formula  symmetry  case  functional  computed bandgap [eV]
HfSn₂S₆  C2/m, No. 12  ultrathin sheet, 2L  r²SCAN+D3(BJ)  1.4